Q: What does rev-vdW-DF2//r2SCAN+rVV10 give for atomic F adsorbed on AlN(0001), with three F for every four top Al atoms (1.00/nm² coverage) (remark: not checked against measurements; the slab has an unscreened polarization field; a bond of the surface opens)?
A: The adsorbate binding energy E_b (more negative = stronger binding) is -3.06 eV and the adsorption energy referenced to half a gas-phase F2 molecule is -1.89 eV.

Task: estimate the r2SCAN result for a F_O-F_O pair in rutile (titanium dioxide) (q = +2) (remark: such values missed their lab check).
Answer: ΔE_B(O 1s) relative to the perfect crystal (initial state, mean of 2 atoms 2.2 Å from the defect centre) 0.01 eV, ΔE_B(O 1s) relative to the perfect crystal (initial state, mean of 2 atoms 3.3 Å from the defect centre) -0.06 eV, ΔE_B(O 1s) relative to the perfect crystal (initial state, mean of 4 atoms 3.6 Å from the defect centre) -0.01 eV, ΔE_B(O 1s) relative to the perfect crystal (initial state, mean of 2 atoms 4.0 Å from the defect centre) 0.18 eV and ΔE_B(O 1s) relative to the perfect crystal (initial state, mean of 4 atoms 4.5 Å from the defect centre) 0.20 eV

Q: What does r2SCAN+rVV10 give for Rh adatom on free-standing graphene with a tetravacancy (one C and its three nearest neighbours removed) (remark: this method missed its lab check)?
A: The maximum binding energy over all sites, relative to the free atom (positive = bound) is 5.31 eV, the energy at the most stable site relative to bulk Rh is 0.47 eV and the energy of the most strongly bound site measured from the adatom state on the pristine sheet is -3.92 eV.

Q: What does rev-vdW-DF2 give for IrSi(011) (Si termination, axes b < a < c) with a SiH adlayer (periodic surface cell of 1.57 square nanometres) (remark: at best metastable in rev-vdW-DF2)?
A: The electron work function at a surface coverage of 5.1 nm⁻² is 4.28 eV, the mean atoms-in-molecules (Bader) net charge per adsorbate at 5.1 per square nanometre is 0.55 e, the electron work function at a surface coverage of 10.2 nm⁻² is 4.55 eV and the mean atoms-in-molecules (Bader) net charge per adsorbate at 10.2 per square nanometre is 0.30 e.

Task: estimate the HSE06-D3(BJ)//r2SCAN+rVV10 result for the reaction Al* + 3 F* + 3 HBr(g) → Al vacancy + AlBr3(g) + 3 HF(g) at a top Al atom (originally bonded to 5 F) on α-AlF3(01-12) (CN = 5 site) (in-plane supercell area: 1.92 nm2) (remark: r2SCAN+rVV10 missed its lab check on which materials etch).
Answer: ΔE_rxn per atom removed (overall reaction) 5.62 eV

Task: estimate the HSE06 ΔSCF on r2SCAN+rVV10 geometries result for an N atom (in C9H24HfN3; bonded to 2 C and Hf; accepting an H bond from N; one of 3 alike) of the adsorbed product of the step N-H* + Hf(NEtMe)4 → N-Hf(NEtMe)3* + HNEtMe on NH2/NH-terminated β-Si3N4(0001) with 6.0 NH2 nm⁻² and 6.0 NH nm⁻² (adsorption density 0.67 nm⁻²) (remark: its lab check passed, but had no case like this; the product may have lower forms).
Answer: BE(N 1s) relative to E_vac of the surface prior to adsorption (single-line experimental calibration) 401.32 eV and N 1s core-level shift with respect to the substrate line 0.88 eV

Task: estimate the PBE0-D3(BJ)//ωB97X-D3(BJ) result for gaseous AlHCl2 (name: dichlorohydridoaluminium) (remark: not checked against measurements).
Answer: AEA 1.05 eV and negative-ion vertical detachment energy 2.11 eV

Q: What does HISS give for a regular Ga-O bond near the interface of amorphous Al2O3 on amorphous In3GaZn2O8 (0.4 Å into the amorphous Al2O3 from interface 1, total charge 0, reaction: Ga-O + H2O → Ga-OH + H-O) (remark: one path at one site in one model; not checked against measurements)?
A: The forward reaction barrier is 0.81 eV.

Q: What does DD-RSH-CAM give for a P_Al center in CuAu-ordered Ga0.5Al0.5As (space group P-4m2, #115) (ordered alloy)?
A: The nearest-neighbour P–As distance, charge state +2 is 2.36 Å, the P displacement from the ideal lattice site, charge state +2 is 0.01 Å, the nearest-neighbour P–As distance, charge state 0 is 2.34 Å, the P displacement from the ideal lattice site, charge state 0 is 1.35 Å, the nearest-neighbour P–As distance, charge state -1 is 2.31 Å and the P displacement from the ideal lattice site, charge state -1 is 1.37 Å.

Task: estimate the PBE0-D3(BJ)/SMD//B3LYP-D4 with 12 explicit outer waters result for the aqueous half-reaction [Fe(C2H3N3)(H2O)5]³⁺ + e⁻ ⇌ [Fe(C2H3N3)(H2O)5]²⁺ (ligand, in any protonation state: 1,2,4-triazole) (remark: the method's mean absolute error on like measurements is 0.19 V).
Answer: standard redox potential (vs. SHE) 1.12 V

Q: What does HSE06 give for wurtzite AlN with La on 8.33% of the cation sites, with the dopants filling adjacent basal planes in turn (stress-free, Al44La4N48 cell)?
A: The piezoelectrically stiffened longitudinal sound velocity along the c axis is 9.63 km/s.

Task: estimate the B3LYP-D4/C-PCM result for the second intermediate in the aqueous cleavage of the Si-O bond of Si(C3H7)(OH)2-OSiH3 (a cluster model of a low-k film or a silane's monolayer) by HF with H3O⁺ (3 further explicit waters, etchant at 1 mol/L, its parts already together, associative path; at this point: adduct).
Answer: distance between the central Si and the leaving O 2.064 Å, Si–F bond distance (new bond) 1.687 Å and angle between the newly formed bond and the leaving-group bond 172 degrees